- L21 Co₂MnAl(100) deposited on zinc-blende ZnTe(100): r²SCAN+rVV10 (remark: this method failed a lab check: work of separation) interface separation energy 1.95 J m⁻²
- hexagonal Zr(10-10) deposited on enargite Cu₃AsS₄(110): r²SCAN+rVV10 (remark: this method failed a lab check: work of separation) interface separation energy 3.79 J m⁻²